Calculated properties

Q: What does N12 give for titanium vanadium nickel germanide (TiVNi2Ge4) (No. 139)?
A: The electronic DOS in a window of about ±0.4 eV centered on the Fermi energy is 0.720 states/eV per atom.

Q: What does PBEsol give for aluminum at the indium position in Mg3La3AuIn2 intermetallic (No. 157) (1 in 12)?
A: The electronic DOS in a window of about ±0.4 eV centered on the Fermi energy is 0.845 states/eV per atom.

Q: What does r2SCAN+rVV10 give for neutral aluminum on the ruthenium site (next to 8 Al, 3 Ni and 3 Ru) in Ru2CoNi3Al6 intermetallic (No. 156) (48-atom cell)?
A: The electronic DOS in a window of about ±0.4 eV centered on the Fermi energy is 0.417 states/eV per atom.

Q: What does HSE06 give for titanium niobium germanide (Ti3NbGe8) (No. 21)?
A: The electronic DOS in a window of about ±0.4 eV centered on the Fermi energy is 0.236 states/eV per atom.

Q: What does PBEsol give for a neutral Ti vacancy (next to 4 Mo, 4 Ni and 6 Ti) in Ti3MoNi2 (P4/mmm) (24-atom cell)?
A: The electronic DOS in a window of about ±0.4 eV centered on the Fermi energy is 1.082 states/eV per atom.

Q: What does PBEsol give for vanadium manganese tin silicide (V2MnSn5Si) (No. 5)?
A: The electronic DOS in a window of about ±0.4 eV centered on the Fermi energy is 0.611 states/eV per atom, the DOS spin polarization near EF is -16.80 % and the maximum atom-resolved spin moment is 2.368 Bohr magnetons.

Task: estimate the optB88-vdW result for a neutral tin monovacancy (site 1 of 3) in Sn3TiS5Se3 (No. 1) (24-atom cell) (remark: doubtful: the average over energy may be far from the value at the Fermi level itself, and can even change the other way).
Answer: electronic DOS in a window of about ±0.4 eV centered on the Fermi energy 0.331 states/eV per atom

Task: estimate the r2SCAN+rVV10 result for Zr substituting for Mo in γ-MoC (P-6m2) (1 in 18).
Answer: electronic DOS in a window of about ±0.4 eV centered on the Fermi energy 0.283 states/eV per atom

Task: estimate the PBEsol result for neutral oxygen at an interstitial site in Sr2Cu intermetallic (No. 12) (36-atom cell).
Answer: electronic DOS in a window of about ±0.4 eV centered on the Fermi energy 0.756 states/eV per atom

Task: estimate the HSE06 result for Ti4Nb3Pd intermetallic (No. 47).
Answer: electronic DOS in a window of about ±0.4 eV centered on the Fermi energy 1.152 states/eV per atom

Q: What does r2SCAN+SOC give for rhodium at the palladium position (site 1 of 7) in palladium zinc arsenide (Pd14ZnAs) (No. 38) (1 in 28)?
A: The electronic DOS in a window of about ±0.4 eV centered on the Fermi energy is 1.078 states/eV per atom.

Task: estimate the HSE03 result for N substituting for S (3-fold site) in MgTi4S8 (R-3m) (1 in 32).
Answer: electronic DOS in a window of about ±0.4 eV centered on the Fermi energy 0.339 states/eV per atom

Q: What does rVV10 give for Re substituting for Ru in B2 RuAl (Pm-3m) (1 in 16)?
A: The electronic DOS in a window of about ±0.4 eV centered on the Fermi energy is 0.731 states/eV per atom.

Task: estimate the r2SCAN result for Y2Pd4GaSn3 intermetallic (No. 115).
Answer: electronic DOS in a window of about ±0.4 eV centered on the Fermi energy 0.470 states/eV per atom

Q: What does r2SCAN+D3(BJ)-ATM give for scandium at the hafnium position in HfPd6Al intermetallic (No. 123) (1 in 4)?
A: The electronic DOS in a window of about ±0.4 eV centered on the Fermi energy is 0.483 states/eV per atom.

Q: What does TM give for a neutral tantalum monovacancy (site 2 of 2) in hafnium tantalum carbide (HfTa3C4) (No. 65) (32-atom cell)?
A: The electronic DOS in a window of about ±0.4 eV centered on the Fermi energy is 0.243 states/eV per atom.

Task: estimate the r2SCAN+SOC result for a neutral nitrogen monovacancy (next to 2 V and 4 W) in vanadium tungsten nitride (VW3N4) (No. 25) (32-atom cell).
Answer: electronic DOS in a window of about ±0.4 eV centered on the Fermi energy 0.416 states/eV per atom

Task: estimate the r2SCAN result for oxygen at the nitrogen position in scandium zirconium nitride (Sc8ZrN6) (No. 148) (5.56% O) (remark: doubtful: the average over energy may be far from the value at the Fermi level itself, and can even change the other way).
Answer: electronic DOS in a window of about ±0.4 eV centered on the Fermi energy 0.387 states/eV per atom

Q: What does PBEsol give for iron indium oxide (FeIn2O4) (No. 141)?
A: The electronic DOS in a window of about ±0.4 eV centered on the Fermi energy is 0.448 states/eV per atom, the DOS spin polarization near EF is -93.71 % and the maximum atom-resolved spin moment is 3.439 Bohr magnetons.

Q: What does HSE06 give for CaPd2P2 (P2/m)?
A: The electronic DOS in a window of about ±0.4 eV centered on the Fermi energy is 0.256 states/eV per atom.

Task: estimate the HSE06 result for a neutral nickel monovacancy (site 2 of 2) in HfTaNi6 intermetallic (No. 187) (24-atom cell).
Answer: electronic DOS in a window of about ±0.4 eV centered on the Fermi energy 0.304 states/eV per atom

Task: estimate the MS-B86bl result for Fe5Pt4Ni7 (Pmmm).
Answer: electronic DOS in a window of about ±0.4 eV centered on the Fermi energy 0.686 states/eV per atom, DOS spin polarization near EF -52.70 % and maximum atom-resolved spin moment 3.233 Bohr magnetons

Task: estimate the rev-vdW-DF2 result for a neutral lanthanum monovacancy in ordered LaAs0.5Sb0.5 (No. 194) (32-atom cell).
Answer: electronic DOS in a window of about ±0.4 eV centered on the Fermi energy 0.435 states/eV per atom

Q: What does MS1 give for VIr2Co intermetallic (No. 123)?
A: The electronic DOS in a window of about ±0.4 eV centered on the Fermi energy is 0.562 states/eV per atom.

Task: estimate the GAM result for Si substituting for Al in PtZn2Al (P63/mmc) (1 in 8).
Answer: electronic DOS in a window of about ±0.4 eV centered on the Fermi energy 0.210 states/eV per atom

Q: What does HSEsol give for ruthenium at the indium position in L12 InNi3 (25% Ru)?
A: The electronic DOS in a window of about ±0.4 eV centered on the Fermi energy is 0.248 states/eV per atom, the DOS spin polarization near EF is -7.47 %, the total spin magnetic moment of the cell is 9.803 Bohr magnetons and the maximum atom-resolved spin moment is 2.087 Bohr magnetons.

Task: estimate the r2SCAN+D4 result for Na substituting for Cd (site 3 of 3) in CuCd6InO8 (P-42m) (1 in 12).
Answer: electronic DOS in a window of about ±0.4 eV centered on the Fermi energy 0.123 states/eV per atom, DOS spin polarization near EF -66.54 %, total spin magnetic moment of the cell 1.752 Bohr magnetons and maximum atom-resolved spin moment 0.598 Bohr magnetons

Task: estimate the r2SCAN+rVV10 result for Pt4Ni3Al2 intermetallic (No. 12).
Answer: electronic DOS in a window of about ±0.4 eV centered on the Fermi energy 0.953 states/eV per atom

Task: estimate the PBEsol result for Cu substituting for Zn (next to 3 Hf, 8 Ni and 3 Zn) in HfNi3Zn2 (P-3m1) (1 in 12).
Answer: electronic DOS in a window of about ±0.4 eV centered on the Fermi energy 0.606 states/eV per atom

Task: estimate the HISS result for manganese at the vanadium position in B2 RuV (25% Mn) (remark: doubtful: the cells may be in different spin or electronic states, so their differences needn't come from the stated change).
Answer: electronic DOS in a window of about ±0.4 eV centered on the Fermi energy 0.408 states/eV per atom

Task: estimate the r2SCAN result for gallium at the vanadium position in SnVS2Se2 (No. 164) (1 in 4).
Answer: electronic DOS in a window of about ±0.4 eV centered on the Fermi energy 0.313 states/eV per atom, DOS spin polarization near EF 71.97 %, total spin magnetic moment of the cell 2.252 Bohr magnetons and maximum atom-resolved spin moment 1.220 Bohr magnetons

Q: What does v2-sregTM give for a neutral Sc vacancy (8-fold site) in Mg5Sc3 (Cmmm) (32-atom cell)?
A: The electronic DOS in a window of about ±0.4 eV centered on the Fermi energy is 0.895 states/eV per atom.